AsTe (C2/m) / vdW-DF-cx / magnetic moment: 0.00 μ_B/atom
ScMgSi (P4/nmm) / DFT-r2SCAN / magnetic moment: 0.00 μ_B/atom